Simulation summary

compound; symmetry; system; theory; avg. 1NN radial relaxation around the defect (+ outward, − inward) [Å]; greatest distance moved by any host atom [Å]
MgTi2Ir2Co2Al; P-4m2; neutral Co-on-Mg antisite, 32-atom cell; DFT-r2SCAN; -0.032; 0.049